- cubic PaCoGe [F4̄3m], (100) surface, no spin: r2SCAN meta-GGA workfunction 3.55 eV
- NiGe2 [Fm-3m], (211) surface, no spin: r2SCAN meta-GGA workfunction 4.68 eV
- trigonal HfNb₃C₄ [P3̄m1], (011̄3) surface: r2SCAN meta-GGA workfunction 3.73 eV
- Mo5Ru3Al2 [P4/mmm], (110) surface: r2SCAN meta-GGA workfunction 4.68 eV